rev-vdW-DF2 run on CH3C(C)C(C)CH2 on Al/Ru-terminated RuAl(110) finished: net QTAIM charge on the adsorbate = -1.56 e, ΔWF on adsorption, 1.01 nm² per adsorbate = -0.44 eV, highest harmonic vibrational frequency of the adsorbate = 3111 cm-1